Computed values

crystal; system; functional; computed lowest direct band-gap energy E_dir [eV]
CdH2O2; two-dimensional crystal; hybrid DFT (HSE06); 3.789